Computed values

Zn2BiVO6 (P-1), Cd substituting for Bi, 1 in 4
functional: r²SCAN+rVV10
total spin moment per cell: 1 μ_B
maximum local spin moment: 0.510 μ_B

Ti5Ge3 (titanium germanide) (#193), substitutional Lu on the Ti site (LuTi) (15-fold site), 1 in 20
functional: r2SCAN meta-GGA
cell length a: 7.573 Å
lattice constant c: 5.232 Å
average of the 15 shortest interatomic distances from the doping site: 3.103 Å
relative change in mean atomic volume: 1.732 %

Y6Ga2Al intermetallic (#189), (10-10) surface plane, 6.7 Å film
functional: r2SCAN meta-GGA
density of states N(E) averaged over approximately EF ± 0.2 eV: 1.197 states/eV per atom

ordered Ge2.75Si0.25C (#6), neutral vacant Ge site (VGe) (site 7 of 11), 48-atom cell, from the pure elements
functional: DFT (PBEsol)
remark: doubtful
ΔEf: -0.1 eV

ilmenite CdSnO3 (R-3)
functional: HSE06 hybrid DFT
theoretical largest gap near EF: 2.839 eV
theoretical occupied-unoccupied gap: 2.839 eV
experiment: band gap 3.07 eV (ilmenite)

CdCo2F6 (cadmium cobalt fluoride) (#162), substitutional Ga on the Co site (GaCo), 1 in 6
functional: r2SCAN meta-GGA
total spin moment per cell: 14.07 μ_B
maximum local spin moment: 2.615 μ_B

ordered GaSe0.5S0.5 (#160), neutral Se antisite on the Ga site (SeGa) (next to 1 Ga and 3 Se), 28-atom cell
functional: r²SCAN+D3(BJ)
mean radial displacement of the defect's first coordination shell (positive outward): 0.187 Å
maximum change in position of a host atom: 0.466 Å

Ti2TaZn6 (P6/mmm)
functional: DFT (PBEsol)
frequency of the lowest Γ-point optical mode (negative values denote imaginary frequencies): 96.88 cm-1

C2F6O6S2Zn (#148), sheet, 1 layer
functional: DFT-LDA
IP: 8.0 eV

Y2RuPt3Ga4 (P-4m2), neutral Ru-on-Pt antisite (5-fold site), 40-atom cell
functional: EV93
density of states N(E) averaged over approximately EF ± 0.4 eV: 0.513 states/eV per atom

Zr2Zn3 intermetallic (#127), neutral Zn antisite on the Zr site (ZnZr), 30-atom cell
functional: DFT (PBEsol)
density of states N(E) averaged over approximately EF ± 0.4 eV: 0.595 states/eV per atom

Ca2MgAu (P4/mmm)
functional: DFT (PBEsol)
atomic volume: 26 Å^3/atom

FePdPt3 (Cm)
functional: r2SCAN meta-GGA
atomic volume: 15 Å^3/atom

LaMn4Al8 intermetallic (#12), substitutional Zn on the Al site (ZnAl) (10-fold site), 1 in 16
functional: DFT-LDA
remark: not the ground state
density of states N(E) averaged over approximately EF ± 0.4 eV: 0.658 states/eV per atom
degree of spin polarisation around EF: -37.39 %
total spin moment per cell: 20.51 μ_B
maximum local spin moment: 2.836 μ_B

Pd5Ag4 intermetallic (#139), neutral Ag antisite on the Pd site (AgPd) (next to 6 Ag and 6 Pd), 27-atom cell
functional: HSE06 hybrid DFT
density of states N(E) averaged over approximately EF ± 0.4 eV: 0.368 states/eV per atom

Na4In4As3P (P1)
functional: HSE06 hybrid DFT
K0: 32 GPa

NiTcBr6 (nickel technetium bromide) (#162)
functional: MS-B86bl
remark: doubtful: the run may have ended in a false, metastable or unconverged electronic or spin state
theoretical largest gap near EF: 0.550 eV
theoretical occupied-unoccupied gap: 0.550 eV

ordered Ge0.5Si0.5O2 (#113)
functional: DFT (PBEsol)
atomic volume: 9 Å^3/atom

ordered Cs0.5Li0.5AgBr2 (#23)
functional: HSE06 hybrid DFT
remark: doubtful: two programs disagree under PBEsol
atomic volume: 34 Å^3/atom

CoTeMoO6 (P21212), sheet, 2 layers
functional: HSE06 hybrid DFT
remark: not the ground state
IP: 7.9 eV

Al2Te5 (aluminum telluride) (#87)
functional: DFT (PBEsol)
K0: 22 GPa

Hf4Nb2Al3C3 (hafnium niobium aluminum carbide) (#15), substitutional In on the Al site (InAl) (site 2 of 2), 1 in 6
functional: SCAN+rVV10
remark: doubtful: it includes the strain energy of another functional's geometry
ΔE_sub: 0.0 eV

Ga6P3AsSb2 (P3m1), neutral Ga vacancy (site 1 of 6), 36-atom cell, from the pure elements
functional: HSE06 hybrid DFT
remark: doubtful: it includes the strain energy of another functional's geometry
ΔEf: 2.9 eV

HfTiSi (hafnium titanium silicide) (#129), (001) surface plane, 14.5 Å film
functional: DFT (PBEsol)
density of states N(E) averaged over approximately EF ± 0.2 eV: 0.722 states/eV per atom